First-principles data

methylated amorphous SiO2 as a model for SiOCH, with 2.8 Si–CH3 nm⁻² and 1.4 OH nm⁻², reaction [C8H17O3P]H* + RuO4 → [C8H17O3P]ORuO2(OH)* at a full inhibitor layer of octylphosphonic acid (bound by OctPO3H2 + OH* → PC8H18O3* + H2O; 0.7 per nm²), at a gas pressure of 10 Pa, in a 1.45 nm² simulation cell by transition-state theory on optB88-vdW//r²SCAN+rVV10 (remark: not checked against measurements; one patch of a glass that a learned potential made; the slab may have a lower form; with estimated vibrations) => Arrhenius E_a of the reaction from the adsorbed state at 250 °C 0.87 eV, log10 of the first-order rate constant for reaction of the adsorbed species, in s⁻¹, at 250 °C 3.8, log10(k_rev/s⁻¹) at 250 °C -2.5, lg of the reactive collision probability at the surface at 250 °C -8.0